initially bare Si(111)-(2×2) adatom–rest-atom surface after adsorption of 5.9 HF per nm², removal of one surface atom as SiF3(g), 1.53 nm² cell
functional: RPBE//r2SCAN+rVV10
remark: not checked against measurements; a rebuilt layer, which a real surface needn't reach; an upper bound
lowest-energy removal cost among the sites examined, any ligands taken off the surface: 2.70 eV

O-substituted NbN(100) (5.2 N per nm² replaced, starting from the bare surface), removal of one surface atom as NbO(g), 0.78 nm² cell
functional: rev-vdW-DF2//r2SCAN+rVV10
remark: not checked against measurements; an upper bound; the slab may be too thin
lowest-energy removal cost among the sites examined, any ligands taken off the surface: 7.39 eV

reorganized form of the bare monoclinic ZrO$_2$ (001) facet after HCl adsorption to a coverage of 11.2 nm⁻², removal of one surface atom as H2O(g), 1.07 nm² cell
functional: rev-vdW-DF2//r2SCAN+rVV10
remark: not checked against measurements; a rebuilt layer, which a real surface needn't reach; an upper bound
lowest-energy removal cost among the sites examined, any ligands taken off the surface: 0.80 eV

Ge(100) 2×1 with both atoms of every dimer bearing one H, and F in place of 3.1 H per nm², removal of one surface atom as GeF(g), 1.28 nm² cell
functional: HSE06//r2SCAN+rVV10
remark: not checked against measurements; an upper bound
lowest-energy removal cost among the sites examined, any ligands taken off the surface: 4.78 eV

initially bare Si0.5Ge0.5(100), with buckled dimers (p(2×2)), after adsorbing 3.3 Cl per nm², removal of one surface atom as SiCl(g), 1.23 nm² cell
functional: HSE06//r2SCAN+rVV10
remark: not checked against measurements; an upper bound; one random arrangement of the alloy
lowest-energy removal cost among the sites examined, any ligands taken off the surface: 4.56 eV

(100) face of cubic TaN carrying 10.4 adsorbed oxygen atoms per nm², with no adsorbates beforehand, removal of one surface atom as NO(g), 0.77 nm² cell
functional: RPBE//r2SCAN+rVV10
remark: not checked against measurements; a lower structure may exist; a rebuilt layer, which a real surface needn't reach; an upper bound; r2SCAN+rVV10's magnetism here may be an artefact; the slab may be too thin; the starting surface has a lower form
lowest-energy removal cost among the sites examined, any ligands taken off the surface: 7.16 eV

Cl-covered In$_{0.5}$Ga$_{0.5}$As(110) at a coverage of 2.7 Cl atoms/nm², starting from the clean surface, removal of one surface atom as GaCl3(g), 1.46 nm² cell
functional: HSE06//r2SCAN+rVV10
remark: not checked against measurements; a rebuilt layer, which a real surface needn't reach; an upper bound; the alloy is an ordered stand-in
lowest-energy removal cost among the sites examined, any ligands taken off the surface: 2.40 eV

reconstructed clean C54-TiSi$_2$(001) after adsorption of 23.0 O per nm², removal of one surface atom as Ti(g), 1.57 nm² cell
functional: r2SCAN+rVV10
remark: not checked against measurements; a rebuilt layer, which a real surface needn't reach; an upper bound
lowest-energy removal cost among the sites examined, any ligands taken off the surface: 7.77 eV

initially bare Ru(0001), after adsorbing 7.9 I per nm², removal of one surface atom as RuI3(g), 0.76 nm² cell
functional: RPBE//r2SCAN+rVV10
remark: not checked against measurements; an upper bound
lowest-energy removal cost among the sites examined, any ligands taken off the surface: 2.45 eV

rearranged configuration of a-SiO$_2$ with free surface OH after HF adsorption at 4.1 molecules/nm², removal of one surface atom as SiF4(g), 1.45 nm² cell
functional: HSE06//r2SCAN+rVV10
remark: not checked against measurements; a rebuilt layer, which a real surface needn't reach; an upper bound; one patch of a glass that a learned potential made
lowest-energy removal cost among the sites examined, any ligands taken off the surface: 6.11 eV

Cl adsorbed on clean Rh(100), coverage 10.5 nm⁻², removal of one surface atom as Rh(g), 1.15 nm² cell
functional: rev-vdW-DF2//r2SCAN+rVV10
remark: not checked against measurements; an upper bound; r2SCAN+rVV10's magnetism here may be an artefact
lowest-energy removal cost among the sites examined, any ligands taken off the surface: 6.27 eV

S/4H-SiC(11$\bar{2}$0) at 14.9 S per nm², starting from the bare surface, removal of one surface atom as CS2(g), 1.07 nm² cell
functional: rev-vdW-DF2//r2SCAN+rVV10
remark: not checked against measurements; a rebuilt layer, which a real surface needn't reach; an upper bound
lowest-energy removal cost among the sites examined, any ligands taken off the surface: 2.83 eV

F adsorbed on clean W(100), coverage 20.0 nm⁻², removal of one surface atom as WF4(g), 0.80 nm² cell
functional: rev-vdW-DF2//r2SCAN+rVV10
remark: not checked against measurements; a rebuilt layer, which a real surface needn't reach; an upper bound; r2SCAN+rVV10's magnetism here may be an artefact
lowest-energy removal cost among the sites examined, any ligands taken off the surface: 2.35 eV

AlN(0001), with NH2 on three in four of the top Al atoms and NH3 on the rest, after adsorbing 4.0 HCl per nm², removal of one surface atom as AlCl3(g), 1.00 nm² cell
functional: rev-vdW-DF2//r2SCAN+rVV10
remark: not checked against measurements; an upper bound; the polar slab has an unscreened field
lowest-energy removal cost among the sites examined, any ligands taken off the surface: 6.99 eV

initially adsorbate-free CoSi$_2$(111) with an outermost Si-Co-Si trilayer, bearing 3.6 adsorbed O atoms per nm², removal of one surface atom as CoO(g), 1.10 nm² cell
functional: r2SCAN+rVV10
remark: not checked against measurements; a rebuilt layer, which a real surface needn't reach; an upper bound
lowest-energy removal cost among the sites examined, any ligands taken off the surface: 8.38 eV

initially bare NiSi(010), in the setting Pnma, whose b is the shortest axis, after adsorbing 14.2 O per nm², removal of one surface atom as Ni(g), 1.13 nm² cell
functional: r2SCAN+rVV10
remark: not checked against measurements; a rebuilt layer, which a real surface needn't reach; an upper bound; the starting surface has a lower form
lowest-energy removal cost among the sites examined, any ligands taken off the surface: 5.71 eV